{"formula": "Zn₂CdMg₂Te₅", "sg": "I4̄m2", "case": "substitutional sodium on the magnesium site", "xc": "r2SCAN+rVV10, against HSE06's band edges", "acceptor charge transition level referenced to the VBM [eV]": 0.31, "depth of the defect's deepest level from the nearer band edge [eV]": 0.31}
{"formula": "Sb2Se2S", "sg": "R-3m", "case": "Sb on Se's site", "xc": "a hydrogen-like model (on r2SCAN+rVV10's band mass)", "remark": "a hydrogen-like estimate", "acceptor charge transition level referenced to the VBM [eV]": 0.00, "depth of the defect's deepest level from the nearer band edge [eV]": 0.00}